- Bi₂SnTe₄ [R3̄m], (0001) facet, top layer Te, then Bi: r2SCAN+rVV10 surface energy per unit area 0.16 J/m^2
- hexagonal plutonium trihydride [P6₃/mmc], (101̄1) facet, top layer H, then 2 H: r2SCAN surface energy per unit area 1.14 J/m^2